Relaxed structures from a DFT study of these cases:
- SiH2I2 adsorbed on a full inhibitor layer of butanethiol (bound by BuSH → C4H9S* + ½ H2; 6.1 per nm²) on bare W(110)
- the reaction [C4H9S]* + SiH2I2 → I* + [C4H9S]SiH2I at a full inhibitor layer of butanethiol (bound by BuSH → C4H9S* + ½ H2; 6.1 per nm²) on bare W(110)
- the reaction SiH2I2 → SiH2I* + I* at a full inhibitor layer of butanethiol (bound by BuSH → C4H9S* + ½ H2; 6.1 per nm²) on bare W(110)
- SiH2I2 adsorbed on a full inhibitor layer of butanethiol (bound by BuSH → C4H9S* + ½ H2; 6.1 per nm²), less one molecule per cell, on bare W(110)
- the reaction [C4H9S]* + SiH2I2 → I* + [C4H9S]SiH2I* at a full inhibitor layer of butanethiol (bound by BuSH → C4H9S* + ½ H2; 6.1 per nm²), less one molecule per cell, on bare W(110)
- the reaction SiH2I2 → SiH2I* + I* at a full inhibitor layer of butanethiol (bound by BuSH → C4H9S* + ½ H2; 6.1 per nm²), less one molecule per cell, on bare W(110)

They can include metastable forms and reference structures, such as a clean host or a free molecule. Learned potentials proposed many of the starting structures, and made any amorphous part.

A slab (C32H74I2S8SiW84), relaxed in r2SCAN+rVV10 with the first 42 atoms held:
201
Lattice="12.9382 0 0 -5.9863 11.47 0 0 0 30" pbc="T T F"
W 3.862 0.273 6
W 11.586 0.819 6
W 6.373 1.365 6
W 1.159 1.912 6
W 8.883 2.458 6
W 3.669 3.004 6
W -1.545 3.55 6
W 6.179 4.096 6
W 0.965 4.643 6
W 8.69 5.189 6
W 3.476 5.735 6
W -1.738 6.281 6
W 5.986 6.827 6
W 0.772 7.374 6
W 8.497 7.92 6
W 3.283 8.466 6
W -1.931 9.012 6
W 5.793 9.558 6
W 0.579 10.104 6
W -4.635 10.651 6
W 3.09 11.197 6
W 0 0 8.235
W 7.724 0.546 8.235
W 2.51 1.092 8.235
W 10.235 1.639 8.235
W 5.021 2.185 8.235
W -0.193 2.731 8.235
W 7.531 3.277 8.235
W 2.317 3.823 8.235
W 10.042 4.37 8.235
W 4.828 4.916 8.235
W -0.386 5.462 8.235
W 7.338 6.008 8.235
W 2.124 6.554 8.235
W -3.09 7.101 8.235
W 4.635 7.647 8.235
W -0.579 8.193 8.235
W 7.145 8.739 8.235
W 1.931 9.285 8.235
W -3.283 9.832 8.235
W 4.441 10.378 8.235
W -0.772 10.924 8.235
W 6.374 1.362 10.447
W 3.683 2.987 10.444
W -1.77 6.284 10.437
W 8.485 7.925 10.448
W 3.09 11.205 10.445
W 3.862 0.269 10.455
W 11.586 0.835 10.515
W 1.156 1.915 10.533
W 8.871 2.458 10.471
W -1.54 3.55 10.52
W 6.179 4.099 10.452
W 0.954 4.638 10.488
W 8.687 5.182 10.455
W 3.464 5.728 10.511
W 5.98 6.821 10.464
W 0.766 7.362 10.491
W 3.267 8.459 10.483
W -1.924 9.014 10.45
W 5.813 9.55 10.463
W 0.582 10.109 10.456
W -4.631 10.648 10.456
W 2.549 1.06 12.631
W 5.05 2.163 12.607
W 4.88 4.89 12.631
W 7.342 6.007 12.633
W -3.12 7.114 12.628
W -0.581 8.256 12.613
W 7.139 8.742 12.611
W -3.287 9.816 12.622
W 4.492 10.32 12.591
W 7.691 0.552 12.654
W 10.214 1.606 12.749
W 7.546 3.285 12.667
W 2.464 3.713 12.745
W 9.999 4.383 12.666
W -0.568 5.547 12.712
W 2.096 6.491 12.666
W 1.94 9.257 12.658
W -0.763 10.918 12.674
W -0.144 2.843 12.765
W 4.634 7.583 12.755
W -5.954 11.44 12.787
S 0.938 4.682 14.342
S 11.914 1.438 14.444
H 4.64 10.305 14.402
S 4.177 3.441 14.525
S -1.602 7.087 14.54
S 6.398 7.308 14.488
S -4.193 11.005 14.531
Si 3.179 11.197 14.45
S 8.967 3.461 14.693
S 0.501 11.167 14.728
I 2.808 7.878 14.983
H -1.745 9.178 15.708
H 3.537 0.596 15.824
H 2.074 1.597 15.799
H 5.65 1.708 15.818
H 8.277 5.532 15.789
H 6.41 9.298 15.839
C 2.451 0.581 15.947
H 5.844 4.423 15.941
H 4.406 5.456 15.867
H 7.975 8.447 15.892
H 3.071 11.072 15.921
C 4.753 4.43 16.015
C -1.299 8.224 16.007
C 6.891 8.325 15.979
C 6.406 0.966 16.076
H 7.381 1.46 16.064
C 8.954 4.72 16.063
H 9.97 5.122 16.09
C 1.115 5.273 16.119
H 0.713 6.283 16.058
H -0.216 8.361 16.081
C 11.936 1.83 16.238
H -1.418 2.839 16.259
H 2.193 5.339 16.253
H 0.059 1.878 16.481
H 10.125 0.941 16.982
H -0.612 4.46 17.113
H 5.523 11.34 17.065
C 11.197 0.913 17.187
H -2.984 7.589 17.185
H -5.064 11.277 17.249
H 0.852 3.494 17.307
H 3.155 3.73 17.279
C 4.247 3.823 17.308
C 0.472 4.517 17.251
H 6.89 6.639 17.31
H 5.377 7.551 17.296
C 6.467 7.65 17.265
C -1.892 7.657 17.279
H -3.542 10.425 17.338
C -3.978 11.427 17.257
C 6.159 0.251 17.394
H 4.629 2.803 17.408
H 9.092 3.058 17.418
H 7.521 3.819 17.398
C 8.595 4.036 17.371
H -1.535 6.631 17.424
H 0.71 10.765 17.403
H 5.095 0.005 17.49
H 1.903 1.765 18.423
H 4.221 5.66 18.439
H 8.006 8.605 18.439
I 2.738 8.72 18.449
H -1.877 9.515 18.372
H 6.467 9.452 18.423
C 2.393 0.785 18.48
H 3.468 0.992 18.465
H 7.715 1.181 18.523
C 4.652 4.655 18.524
H 5.739 4.791 18.521
H 8.562 5.849 18.545
H 0.406 6.266 18.519
C -1.508 8.491 18.5
C 6.919 8.455 18.481
C 6.629 1.056 18.602
C 11.45 1.383 18.62
H 6.208 2.067 18.581
C 9 4.846 18.598
H 10.085 4.998 18.574
C 0.785 5.241 18.564
H -0.416 8.571 18.551
H 11.113 2.424 18.711
H 1.867 5.357 18.666
H -0.409 1.405 18.806
H 9.68 0.49 19.51
H 5.114 10.955 19.619
C 10.76 0.521 19.666
H -0.87 4.439 19.726
C 2.022 0.091 19.785
C 4.219 4.013 19.836
C 0.219 4.519 19.778
H -3.138 7.841 19.791
C 6.523 7.799 19.796
C -2.046 7.906 19.798
H -5.034 11.343 19.829
C 6.288 0.368 19.917
H 0.616 3.504 19.862
H 3.137 3.866 19.864
C 8.602 4.171 19.903
H 6.96 6.8 19.888
H 5.436 7.706 19.858
H -3.433 10.611 19.885
H 5.205 0.25 20.029
H 4.688 3.036 19.977
H 9.048 3.175 19.981
H 7.518 4.047 19.969
H -1.657 6.898 19.962
H 0.756 10.845 19.953
H 2.277 0.709 20.648
H 6.863 8.39 20.65
H 10.951 0.901 20.672
H 4.488 4.643 20.686
H 0.471 5.055 20.695
H -1.751 8.515 20.654
H 6.651 0.941 20.773
H 8.925 4.754 20.767

A slab (C28H63IS7W84), relaxed in r2SCAN+rVV10 with the first 42 atoms held:
183
Lattice="12.9382 0 0 -5.9863 11.47 0 0 0 30" pbc="T T F"
W 3.862 0.273 6
W 11.586 0.819 6
W 6.373 1.365 6
W 1.159 1.912 6
W 8.883 2.458 6
W 3.669 3.004 6
W -1.545 3.55 6
W 6.179 4.096 6
W 0.965 4.643 6
W 8.69 5.189 6
W 3.476 5.735 6
W -1.738 6.281 6
W 5.986 6.827 6
W 0.772 7.374 6
W 8.497 7.92 6
W 3.283 8.466 6
W -1.931 9.012 6
W 5.793 9.558 6
W 0.579 10.104 6
W -4.635 10.651 6
W 3.09 11.197 6
W 0 0 8.235
W 7.724 0.546 8.235
W 2.51 1.092 8.235
W 10.235 1.639 8.235
W 5.021 2.185 8.235
W -0.193 2.731 8.235
W 7.531 3.277 8.235
W 2.317 3.823 8.235
W 10.042 4.37 8.235
W 4.828 4.916 8.235
W -0.386 5.462 8.235
W 7.338 6.008 8.235
W 2.124 6.554 8.235
W -3.09 7.101 8.235
W 4.635 7.647 8.235
W -0.579 8.193 8.235
W 7.145 8.739 8.235
W 1.931 9.285 8.235
W -3.283 9.832 8.235
W 4.441 10.378 8.235
W -0.772 10.924 8.235
W -1.754 6.292 10.446
W 3.876 0.273 10.466
W 11.582 0.821 10.491
W 6.39 1.361 10.457
W 1.17 1.915 10.496
W 8.88 2.472 10.457
W 3.689 2.997 10.453
W -1.549 3.558 10.489
W 6.171 4.099 10.462
W 0.956 4.642 10.489
W 8.687 5.186 10.452
W 3.47 5.715 10.487
W 5.975 6.828 10.471
W 0.766 7.364 10.49
W 8.482 7.922 10.459
W 3.267 8.459 10.465
W -1.927 8.999 10.46
W 5.797 9.57 10.488
W 0.579 10.104 10.463
W -4.623 10.654 10.457
W 3.091 11.206 10.49
W 7.702 0.504 12.609
W 2.529 1.086 12.631
W -0.205 2.711 12.62
W 7.53 3.275 12.646
W 10.041 4.38 12.628
W 4.851 4.907 12.629
W 2.148 6.558 12.636
W -3.106 7.089 12.647
W -0.582 8.233 12.638
W 7.155 8.738 12.615
W -3.291 9.815 12.638
W 4.385 10.317 12.648
W -0.761 10.92 12.605
W 5.043 2.143 12.665
W -0.437 5.483 12.72
W 7.346 5.995 12.652
W 4.635 7.629 12.679
W 1.93 9.285 12.704
W 10.214 1.653 12.751
W 2.37 3.782 12.77
W -5.97 11.452 12.775
S 11.176 0.199 14.428
S 0.62 4.129 14.396
S 4.122 3.455 14.518
S 6.313 7.283 14.477
S -4.145 11.114 14.531
S 9.033 3.139 14.551
S -1.599 7.037 14.559
I 2.237 7.767 15.2
H 8.706 5.225 15.703
H -2.08 9.077 15.741
H 5.811 4.626 15.781
H 8.052 8.283 15.829
H 6.596 9.305 15.782
H 3.687 0.429 15.86
H 2.331 1.569 15.933
C 6.962 8.286 15.928
C 2.606 0.513 16.007
C 9.275 4.332 15.98
C 4.756 4.426 15.989
H 10.335 4.599 16.002
H 4.209 5.373 15.98
C -1.466 8.213 16.013
H -0.418 8.517 16.058
H 2.901 11.233 16.122
C 0.74 4.371 16.229
C 10.97 0.233 16.269
H 0.336 5.37 16.407
H 3.932 9.852 16.413
H 10.881 1.293 16.517
H 1.808 4.377 16.453
H 0.384 2.307 16.707
H -1.059 3.297 16.661
C 3.777 10.899 16.691
H 5.917 11.315 16.686
C -0.01 3.293 16.978
H 5.137 2.713 17.225
H 7.732 3.481 17.207
H 5.388 7.635 17.234
C 6.485 7.675 17.229
H 3.502 3.329 17.348
C 4.551 3.639 17.267
C 8.804 3.702 17.276
H 6.83 6.635 17.286
H -2.996 7.37 17.27
C -1.911 7.534 17.292
H -3.624 10.267 17.267
C -3.858 11.338 17.292
H 9.302 2.734 17.416
H -1.457 6.537 17.356
H -4.951 11.404 17.351
H 1.413 10.427 18.025
C 3.496 11.003 18.188
H 5.982 4.743 18.435
H 8.592 5.558 18.351
H 8.072 8.503 18.423
H 2.498 9.088 18.384
H -1.901 9.353 18.449
H 6.621 9.479 18.392
C 2.735 0.502 18.539
H 3.829 0.458 18.474
H 9.292 0.58 18.453
C 0.07 3.486 18.489
C 4.93 4.443 18.506
C 9.082 4.587 18.489
H 10.156 4.8 18.535
H 4.354 5.375 18.522
C -1.521 8.329 18.535
C 6.978 8.443 18.45
H 2.478 1.567 18.559
H -0.429 8.416 18.569
C 2.304 10.143 18.592
H 1.122 3.493 18.8
H -0.329 4.473 18.751
H 4.385 10.699 18.754
H -0.3 1.411 18.984
H 11.19 2.411 18.968
C -0.689 2.4 19.238
H 2.076 10.244 19.656
H 5.259 2.729 19.796
C 4.697 3.667 19.795
H 7.551 3.763 19.789
C 8.626 3.958 19.798
H -3.122 7.607 19.815
C -2.031 7.69 19.82
H 5.435 7.772 19.818
C 6.526 7.813 19.761
H -3.443 10.251 19.85
C -3.724 11.306 19.825
H 3.64 3.413 19.913
H -1.63 6.679 19.939
H 6.899 6.788 19.851
H -4.812 11.355 19.916
H 9.13 3.005 19.973
H -0.617 2.523 20.32
H 8.84 4.609 20.649
H 6.887 8.377 20.623
H 2.693 0.317 20.706
H 5.001 4.242 20.672
H -1.744 8.268 20.7

A molecule (C4H11ISSi), relaxed in r2SCAN+rVV10:
18
C4H11ISSi
C -0.811 -1.231 2.498
C -0.755 -0.029 1.565
C -0.541 -0.437 0.111
C -0.51 0.767 -0.814
S -0.261 0.288 -2.575
H -0.951 -0.925 3.535
H -1.635 -1.896 2.231
H 0.113 -1.811 2.442
H 0.054 0.641 1.872
H -1.682 0.549 1.649
H 0.397 -0.992 0.014
H -1.339 -1.117 -0.208
H 0.274 1.468 -0.52
H -1.457 1.309 -0.788
Si 1.742 0.869 -2.846
H 1.941 2.296 -2.509
H 2.083 0.585 -4.255
I 3.337 -0.335 -1.403
